With r²SCAN, we obtain for L12 LiAl3 a volumetric mass density of 2.28 g/cm^3, an energy above the convex hull of competing phases of 12 meV per atom, a cohesive energy (E_coh) of 3.17 eV/atom and a D(EF) of 0.30 per eV per atom.